Computed values

amorphous indium-zinc oxide (2:1 In:Zn), Zn atom (neighbours O at 1.96, 2.00 and 2.03 Å; H at 1.64 Å; nearest metal Zn at 2.92 Å; 1.64 Å from the defect) at two interstitial H from a split H2 (charge 0; as one H on metal and a hydroxyl; the metals nearest to either H are Zn at 1.6 Å, Zn at 1.7 Å, In at 2.6 Å, Zn at 2.6 Å and In at 2.6 Å); r2SCAN ΔSCF (remark: not checked against measurements; a learned potential made the glass); Zn 2p XPS binding energy shift vs. the mean over Zn atoms in the defect-free film: 0.45 eV
amorphous In-Ga oxide (In:Ga = 3:1), O atom (neighbours In at 2.12 Å (which has 5 O), In at 2.22 Å (6 O), In at 2.26 Å (6 O), In at 2.26 Å (6 O); 2.33 Å from the defect) at an O vacancy (charge +2; the missing O was bonded to 2 In and 1 Ga; nearest metals Ga at 2.3 Å, In at 2.5 Å, In at 2.5 Å, Ga at 2.6 Å and In at 2.9 Å); r²SCAN (remark: such values missed their lab check; a learned potential made the glass); oxygen-17 quadrupolar coupling C_Q: -1.37 MHz; ηQ: 0.52
reaction TaH3Cp2* → TaH3(Cp)* + (Cp)* on N-terminated ε-TaN(10-11); harmonic transition-state theory on optB88-vdW//rev-vdW-DF2 (remark: the same calculation in rev-vdW-DF2 missed its lab check on barriers; an adsorbate's ring lies on the surface, and has nearly left its metal; it probably has a faster way to split); log₁₀ of the forward rate constant kf (s⁻¹) at 200 °C: 8.6; log₁₀ of the forward rate constant kf (s⁻¹) at 300 °C: 9.5; log₁₀ of the forward rate constant kf (s⁻¹) at 400 °C: 10.1
an extra Ni atom in amorphous LaAlO3, charge +2, Fermi level at mid-gap, mean over cells' lowest sites; r2SCAN+rVV10 on r2SCAN geometries (remark: not checked against measurements; a learned potential made the glass); formation energy in the Ni-rich limit (bulk Ni reference): 0.85 eV; dissolution energy with respect to a free Ni atom: -4.00 eV
interstitial C near the interface between nitrided SiO₂ and the polar faces of 4H-SiC, 5.9 Å into the 4H-SiC from interface 1, the Si face, (0001), of 4H-SiC against nitrided SiO2, bonded to 1 C + 2 Si at charge +2, bonded to 1 C + 3 Si at charge -2; TASK (remark: one site in one model; its rebonding leaves an atom further out short of a bond; the same calculation in HSE06 missed its lab check); Et − Ev (0/-1), 4H-SiC: 2.19 eV; Et − Ev (-1/-2), 4H-SiC: 2.21 eV
near-interface oxygen vacancy in a-Al₂O₃/a-SiO₂, 0.9 Å into the amorphous SiO2 from interface 1, total charge 0, reaction: Si-Si + H2O → Si-OH + H-Si; r2SCAN+rVV10 (remark: one path at one site in one model; an end point may not be fully relaxed; more than one step, with one saddle converged; not checked against measurements); activation barrier in the forward direction: 1.94 eV
monoclinic zirconium(IV) oxide [P2₁/c], Co_Zr defect, charge +2, spin 5/2, about C1 symmetry, nucleus: O with 1 Co at 1.99 Å and 3 Zr at 2.22 to 2.67 Å, 1.99 Å from the atom with the most spin; HSE (remark: a lower, rearranged state exists; the ground state is unsure); ¹⁷O A_iso: -7.31 MHz; anisotropic ¹⁷O hyperfine coupling constant b (A∥ = a + 2b): -3.36 MHz; ¹⁷O quadrupolar coupling constant CQ: -4.28 MHz; quadrupolar asymmetry parameter ηQ: 0.60; net spin within the atom's Voronoi cell: 0.088 electrons; s contribution to the site's PAW-sphere spin magnetisation: 0.005 electrons
amorphous phase of La₂Si₂O₇, reaction Si-O + CH3OH → Si-OCH3 + H-O of one molecule with one Si-O bond, at one typical 1.64 Å bond of the attacked SiO4 unit, leaving O shared by 1 Si and 2 La, its other bonds at 86° and 165° to this one; PBE0-D3(BJ) on r2SCAN+rVV10 geometries (remark: a learned potential made the glass); calculated zone-centre energy gap of the cell prior to the molecule's arrival: 6.68 eV
gas-phase dissociation Ni(OH)(hfac) → Ni(hfac) + OH, hfac: hexafluoroacetylacetonato; r2SCAN-D4//ωB97X-D3(BJ) (remark: not checked against measurements); BDE(0 K): 3.54 eV
C diffusion along the coincidence interface of Cu(111) with two sheets of 2H-MoS2, matched at 19:12 surface cells, rotated by 6.6°, MoS2 strained by -0.2% and -0.2%; rev-vdW-DF2 (remark: the same calculation in r2SCAN missed its lab check; an idealized interface); ΔE for moving the solute from its most stable bulk Cu site to the segregation site (negative = downhill): -0.21 eV
Si(110) surface with its remaining dangling bonds terminated by H, reaction Si3H8(g) → Si2H5* + SiH3* (dissociative adsorption) at two top atoms that face each other across a trough (bare Si and bare Si), 1.25 nm² surface cell; rev-vdW-DF2//r2SCAN+rVV10 (remark: not checked against measurements); pre-reaction adsorption energy, negative when bound: -0.55 eV; reaction energy from separated reactants to product: -2.51 eV
stack of MoS2, WS2 and WS2 (bottom to top) in AbA BcB AbA stacking, anion positions in capital letters, lowest plane first, strained to remove the lattice mismatch; rev-vdW-DF2 (remark: not checked against measurements; this method probably binds layers somewhat too strongly); interlayer binding energy per van der Waals gap: 22.43 meV Å⁻²
SiH₂Cl₂* → SiHCl₂* + H* on NbSi₂(101̄2), Si-terminated, 7.8 CH₃O nm⁻² precoverage, surface cell area 1.53 nm²; optB88-vdW//rev-vdW-DF2 (remark: the same calculation in rev-vdW-DF2 missed its lab check on clean surfaces' barriers; the saddle has no imaginary mode on a rigid slab; the surface itself rearranges; the layer rearranges into a higher form than its reference, and a lower one may exist; it binds differently on the clean surface); change in transition-state energy from the clean surface, with both energies relative to the gas: 1.93 eV
alpha-quartz silicon(IV) oxide [P3₂21], C_O–Liᵢ center, total magnetic moment 1 μB for q = 0 and 0 μB for q = -1; r2SCAN + one-dimensional multiphonon theory with HSE06 coupling (remark: from an extrapolated curve; other routes probably dominate; such values missed their lab check badly, and real capture can be far faster); direct multiphonon hole capture cross-section at 300 K, charge state -1: 4.2e-23 cm²
H adatom on acetylacetonate-covered Ir(211) (1.6 ligands nm⁻²), 1.82 nm² cell, acac: acetylacetonate; optB88-vdW//rev-vdW-DF2 (remark: the same calculation in rev-vdW-DF2 missed its lab check on clean surfaces; the layer has a lower arrangement that the search missed; the search may have missed a lower arrangement of the layer; the clean surface's cell may differ in width); adsorption energy penalty vs. the clean surface (positive = weaker binding): 0.02 eV
bare Ge(100), with buckled dimers (p(2×2)), Cl atom (bonded to Ge of the surface; one of 2 alike) of the adsorbed product of the step MoO2Cl* → MoO2* + Cl* (earlier: MoO2Cl2 dissociates at its bond to Cl), coverage 0.78 per nm²; PBEsol ΔSCF on r2SCAN+rVV10 geometries (remark: not checked against measurements; the product may have lower forms); ΔBE(Cl 2p3/2) vs. Cl bonded to Mo in MoO₂Cl₂(g): -3.52 eV